HfAu3 (space group Pmmn), element: Au
functional: PBEsol, harmonic
root-mean-square displacement of Au along one axis at 298 K by PBEsol: 0.079 Å

MgAgAs-type AuLuSn, element: Au
functional: PBEsol, harmonic
root-mean-square displacement of Au along one axis at 298 K by PBEsol: 0.081 Å

Au2CdTh2 (space group P4/mbm), element: Au
functional: PBEsol, harmonic
root-mean-square displacement of Au along one axis at 298 K by PBEsol: 0.093 Å

Au2BaSi2 (space group I4/mmm), element: Au
functional: PBEsol, harmonic
root-mean-square displacement of Au along one axis at 298 K by PBEsol: 0.097 Å